Computed values

cubic Mn$_{7}$O$_{12}$Sr by r2SCAN+U => number of electrons in occupied 3d states per Mn atom 4.9, DOS-weighted average of E − E$_{F}$ over occupied Mn 3d states -4.60 eV, number of electrons in occupied 2p states per O atom 5.1, DOS-weighted average of E − E$_{F}$ over occupied O 2p states -4.22 eV
GaMg$_{3}$Rh$_{2}$Y$_{3}$ (space group P$\bar{6}$2m) by r2SCAN meta-GGA => number of electrons in occupied 4d states per Y atom 2.1, DOS-weighted average of E − E$_{F}$ over occupied Y 4d states -2.08 eV, number of electrons in occupied 4d states per Rh atom 8.6, DOS-weighted average of E − E$_{F}$ over occupied Rh 4d states -2.28 eV, number of electrons in occupied 4s states per Ga atom 1.5, DOS-weighted average of E − E$_{F}$ over occupied Ga 4s states -6.61 eV
Sr2La2MgRuO8 (space group P4/mmm) by r2SCAN meta-GGA => number of electrons in occupied 2p states per O atom 5.1, DOS-weighted average of E − E$_{F}$ over occupied O 2p states -3.12 eV
gadolinium oxide fluoride (space group R$\bar{3}$m) by r2SCAN meta-GGA => number of electrons in occupied 5d states per Gd atom 1.1, band center ε_5d − E$_{VBM}$ of occupied Gd states -2.49 eV, number of electrons in occupied 4f states per Gd atom 7.1, band center ε_4f − E$_{VBM}$ of occupied Gd states -1.96 eV, number of electrons in occupied 2p states per O atom 4.9, band center ε_2p − E$_{VBM}$ of occupied O states -1.19 eV